DFT results

| Crystal | Symmetry | Method | Vacuum work function [eV] |
|---|---|---|---|
| PdLi₂ (112̄1) surface | P6/mmm | r2SCAN | 3.01 |